PBE gives Rb2NiP2 [Cmcm] a density of 3.49 g/cm³, an energy above competing phases of -37 meV/atom and a cohesive energy of 3.11 eV/atom.
HSE06 gives SrHfTeO6 [P312, No. 149] a net magnetic moment of 0.00 μB per atom.
HSE06 gives Cs2Zn3Se4 [Ibam, No. 72] a net magnetic moment of 0.00 μB per atom.
PBE gives ThCoSbAs [P4/nmm, No. 129] a density of 9.40 g/cm³, an energy above competing phases of 33 meV/atom, a cohesive energy of 5.00 eV/atom and a states at Fermi level of 0.43 per eV per atom.